First-principles data

Formula, Space group, Method, Result
Sr₂AgAl₃, Cm, DFT (r2SCAN), absorptive part ε2 of the interband dielectric function averaged from 800 to 2500 nm 27
Ba₂SrAg₃, P4/mmm, DFT (r2SCAN), N(EF) 0.92 per eV per atom